hydroxylated α-cristobalite SiO₂(101) (single silanols, 4.9 OH/nm²), band of the O-H stretch of hydrogen-bonded OH bonded to Si (one mode per cell) at the reacting site before the step O-Ru(C5H5)* + H2O → O-Ru(OH)* + CpH (earlier: RuCp2 binds at O-H and loses Cp as CpH), supercell cross-section 1.6 nm² by DFT-PBEsol (remark: not checked against measurements; rough, from few k-points) => IR intensity per cell summed over both in-plane directions 1400 km/mol